Simulation summary

LAK on r2SCAN geometries gives a Zn atom (neighbours O at 1.93, 1.97 and 2.20 Å; H at 1.59 Å; nearest metal Zn at 2.78 Å; 1.59 Å from the defect) at an O vacancy holding one H (charge -1; as H on metal; the missing O was bonded to 2 In and 1 Zn; nearest metals In at 1.6 Å, In at 1.8 Å, Zn at 2.3 Å, In at 3.2 Å and In at 3.3 Å) in amorphous indium zinc oxide with an atomic In:Zn ratio of 1:1 (remark: such values missed their lab check; a learned potential made the glass; the structure isn't a minimum in HSE06; it may ionize in a larger cell; metals trap two of the electrons, and in HSE06 such forms are almost never as stable as charge +1) a C_Q (e²qQ/h) of ⁶⁷Zn of 34.0 MHz and an electric-field-gradient (EFG) asymmetry η of 0.48. GGA-PBEsol gives Cu3Sn in P63/mmc (remark: not checked against measurements) a spin-summed Fermi surface area of 31.3 Å⁻², a v_F (Fermi-surface average) of 10.5 ×10⁵ m/s and an electronic density of states at the Fermi energy, N(E_F) of 0.258 states/(eV atom). PBEsol on r2SCAN+rVV10 geometries predicts that a nitrogen vacancy located in the (11-20) 180° domain wall of wurtzite-structure AlN (the armchair inversion boundary, charge +1, one defect per 107 Å² of wall, wall moving held flat) (remark: not checked against measurements) has a domain-wall motion barrier without the defect, for the same wall area of 1.873 eV. B2GP-PLYP-D3(BJ)//ωB97X-D3(BJ) predicts that the gas-phase DEA reaction SiHFClI + e⁻ → SiHFI + Cl⁻ (remark: not checked against measurements) has a minimum energy thermochemically required for the reaction at 0 K of 1.16 eV. r2SCAN+rVV10 predicts that ZrCp(NMe2)3 adsorbed on β-Si3N4(0001) with 6.0 NH2 and 6.0 NH per nm² (coverage 0.67 per nm², intact) (remark: not checked against measurements) has an adsorption energy, negative when adsorption is favourable of -0.93 eV. RPBE gives D022 NbPd3 (remark: not checked against measurements) a ballistic conductance per unit area across the (001) plane of 0.441 ×10¹⁵ S/m², a ballistic conductance per unit area across the (100) plane of 0.587 ×10¹⁵ S/m², a ballistic conductance per unit area across the (110) plane of 0.628 ×10¹⁵ S/m², a ballistic conductance per unit area across the (101) plane of 0.558 ×10¹⁵ S/m², a ballistic conductance per unit area across the (111) plane of 0.608 ×10¹⁵ S/m² and a direction-averaged specific Sharvin conductance of 0.552 ×10¹⁵ S/m². vdW-DF2 predicts that GaCl3 on the bare ruthenium (0001) surface (coverage 0.99 per nm², intact) (remark: the same calculation in r2SCAN+rVV10 missed its lab check; counts from the monomer, though the vapour can be largely dimers; at best metastable, as a reacted form is lower in r2SCAN+rVV10) has an adsorption energy, negative when adsorption is favourable of -1.63 eV. HISS gives O-vacancy defect in amorphous In2O3 (Fermi level at the conduction band minimum, against ½O2) (remark: a learned potential made the glass; not checked against measurements) a standard deviation of the defect formation energy across sites (q = +2) of 0.68 eV. r²SCAN predicts that a Zn atom (bonded to 4 O; 3.84 Å from the defect) at interstitial H (charge -1; as a hydroxyl; nearest metals Zn at 2.3 Å, Ga at 2.5 Å, Zn at 2.8 Å, Ga at 2.9 Å and Ga at 3.2 Å) in amorphous-phase InGaZnO4 (remark: not checked against measurements; a learned potential made the glass; it may ionize in a larger cell; metals trap two of the electrons, and in HSE06 such forms are almost never as stable as charge +1; includes a lasting rearrangement of the glass; without the cell's charged background, about 0.2 eV higher per unit of positive charge; with the core hole its sign may differ) has an initial-state Zn 1s core-level binding energy shift relative to the Zn average in the defect-free film of 0.42 eV and an initial-state contribution to the Zn 1s binding energy shift, referenced to the same atom with no defect present of 0.30 eV. LAK on r2SCAN geometries predicts that an O atom (bonded to 1 In, 1 Ga and 2 Zn; 2.50 Å from the defect) at interstitial H (charge -1; as H on metal; nearest metals Zn at 1.8 Å, In at 1.8 Å, Zn at 3.0 Å, Ga at 3.0 Å and In at 3.0 Å) in a-InGaZnO (In:Ga:Zn = 2:1:2) (remark: such values missed their lab check; a learned potential made the glass; usually not the lowest form at this charge; includes a lasting rearrangement of the glass) has a NQCC C_Q for ¹⁷O of 3.06 MHz. HISS predicts that interstitial hydrogen near the interface between amorphous Al2O3 and the underlying amorphous InGa3Zn2O8 (0.6 Å into the amorphous InGa3Zn2O8 from interface 1, bonded to 1 O at charge +1, bonded to 1 Ga + 1 Zn at charge -1) (remark: one site in one model; one charge is only metastable; the H stays a proton, with its electrons on the stack's own atoms; not converged with the cell's size; the same calculation in HSE06 missed its lab check) has an E(+1/0) − E_V, with E_V of amorphous InGa3Zn2O8 of 6.01 eV. optB88-vdW//r2SCAN+rVV10 gives the reaction [C4H10Si]H* + MoCl5 → [C4H10Si]MoCl4* + HCl at a full inhibitor layer of butylsilane (bound by SiH3(nBu) + H* → SiC4H11* + H2; 2.7 per nm²), less one molecule per cell, on a-Al2O3 with a surface OH coverage of 7.2 per nm² (1.11 nm² cell) (remark: not checked against measurements; one patch of a glass that a learned potential made; the slab has a lower form) a saddle-point energy relative to the isolated reactants of -0.19 eV, an E_a from the adsorbed state of 1.16 eV, a reaction energy to the adsorbed products, relative to the separated reactants of -0.55 eV and a reaction energy including product desorption, relative to the separated reactants of -0.20 eV. r2SCAN + defect scattering theory predicts that Fe on Ti's site in TiSi2 in Fddd (with a the shortest axis and c the longest) (remark: not checked against measurements; it's magnetic in only some functionals) has an orientationally averaged specific residual resistivity (dilute limit) of 23.9 μΩ cm per at.%, a dρ_0,a/dc (c → 0) of 22.3 μΩ cm per at.%, a residual resistivity increase per at.% of defects along [010], dilute limit of 22.6 μΩ cm per at.% and an out-of-plane (c-axis) residual resistivity per at.%, dilute limit of 26.7 μΩ cm per at.%. GGA-PBEsol predicts that Sc-doped rutile TiO2 with 2 Sc replacing Ti and 1 O vacancy per 8 formula units (lowest arrangement found, (001) film at 0% biaxial strain, space group Imm2, the ideal rutile cell's axes a ≤ b, single domain at 0 K and fixed strain) (remark: the same calculation in r2SCAN+rVV10 missed its lab check; undoped rutile TiO2 comes out much too soft) has a static relative permittivity ε_r (lowest principal value) of 19.2, an intermediate principal component of the diagonalized static dielectric tensor of 41.3 and a static dielectric constant κ along the highest-permittivity principal axis of 59.4. ωB97M-V//ωB97X-D3(BJ) gives gaseous C2H3 (name: vinyl radical) a C 2p contribution to the orbital from which the electron is removed in vertical ionisation of 77 %, a H 1s contribution to the orbital from which the electron is removed in vertical ionisation of 15 %, a C 2s contribution to the orbital from which the electron is removed in vertical ionisation of 6 % and an rms radius of the orbital vacated by ionization without geometry relaxation of 1.3 Å. r2SCAN with HSE06 band edges predicts that Si-site Cd in zinc blende Ge0.5Si0.5 in F-43m (with the pure elements as reservoirs) (remark: not checked against measurements) has a defect formation energy at mid-gap of 1.86 eV and a stable charge state q at midgap E_F of -1 e. ωB97M-V//ωB97X-D3(BJ) predicts that gaseous Rh(CO)(PH3) (name: carbonyl(phosphine)rhodium) has an energy change of the anion on relaxation from the neutral geometry of -0.33 eV. r2SCAN-D4/SMD//B3LYP-D4 gives P–O bond cleavage in PO(OH)2-OPO(OH)2 (a cluster model of phosphosilicate glass) by HF2⁻ in aqueous solution (3 further explicit waters, etchant at 1 mol/L, associative path) (remark: this method missed its lab check; the change with temperature is unreliable) a log10 of the per-bond transition state theory rate in s⁻¹ at 80 °C in 1 M etchant of -0.7. HSE predicts that C on a lattice site next to H at an interstitial site in Si (in its lowest form at each charge) has a (+/0) level relative to the valence band maximum of 0.23 eV, a shift per unit pressure of the (+1/0) defect level measured from the valence band edge, E_T − E_V of -2 meV/GPa and a ∂(E_CBM − ε(+1/0))/∂P of -16 meV/GPa. HSE06 ΔSCF on r2SCAN geometries predicts that an In atom (neighbours O at 2.08, 2.12, 2.13, 2.24 and 2.25 Å; nearest metal Ga at 3.19 Å; 2.34 Å from the defect) at an O vacancy (charge +2; the missing O was bonded to 2 In and 1 Ga; nearest metals In at 2.3 Å, In at 2.3 Å, Ga at 2.4 Å, Zn at 2.6 Å and Zn at 3.4 Å) in a-InGaZnO (In:Ga:Zn = 4:2:3) (remark: not checked against measurements; a learned potential made the glass; without the cell's charged background, about 0.2 eV higher per unit of positive charge) has an E_B(In 3d) − ⟨E_B(In 3d, defect-free film)⟩ of 0.69 eV. PBE0-D3(BJ)/SMD//B3LYP-D4 gives the aqueous cleavage of the Si-N bond of SiH2(NH2)-NHSiH3 (a cluster model of hydrogen-rich nitride or polysilazane) by HF2⁻ (3 further explicit waters, etchant at 1 mol/L, associative path) (remark: this method missed its lab check; the change with temperature is unreliable; probably overstates the barrier, as another protonated group would leave first; ωB97M-V's Si-N barriers are far below those from measured etch rates) a log10 of the per-bond transition state theory rate in s⁻¹ at 80 °C in 1 M etchant of 5.7. r²SCAN predicts that Hf-site Na in monoclinic HfO2 (remark: this charge state isn't settled) has a nearest-neighbor Na-O distance (charge state +1) of 2.04 Å, a magnitude of the Na displacement from its lattice site for defect charge +1 of 0.69 Å, a nearest-neighbor Na-O distance (charge state -1) of 2.18 Å, a magnitude of the Na displacement from its lattice site for defect charge -1 of 0.21 Å, a nearest-neighbor Na-O distance (charge state -2) of 2.20 Å and a magnitude of the Na displacement from its lattice site for defect charge -2 of 0.06 Å. PBEsol + Boltzmann transport with electron-phonon scattering gives γ-MoC in P-6m2 (remark: the same calculation in r2SCAN missed its lab check on Hall coefficients for a constant mean free path) an ordinary Hall coefficient for B ∥ a and ω_cτ ≪ 1 at 295 K (R_H < 0 for electrons) of 5.01 ×10⁻¹⁰ m³/C, an ordinary Hall resistivity per unit field ρ_H/B at 295 K for weak B along c (negative for electron-like conduction) of 7.79 ×10⁻¹⁰ m³/C, an ordinary Hall coefficient R_0 in the weak-field limit at 295 K, averaged over directions (negative for electron-like carriers) of 5.94 ×10⁻¹⁰ m³/C and a lattice-scattering-limited Hall mobility at 295 K based on averages over directions of 80 cm²/(V s). r2SCAN molecular dynamics gives one impact of a neutral 15 eV Ar atom on rearranged form of amorphous SiO2 with F (incident along the normal, aimed at a point 0.1 Å from the middle of the widest gap between the top atoms, on a line that passes 1.84 Å from F 0.5 Å below the top and 1.56 Å from O 1.2 Å below the top, slab at 0 K, depths below the host's highest atom, negative above it) (remark: the total energy wasn't well conserved; one trajectory, not a mean; a learned potential made the glass) a potential energy change at 522.5 fs of 2.37 eV, a potential energy change at 564.5 fs of 2.36 eV and a potential energy change at 606.5 fs of 1.87 eV.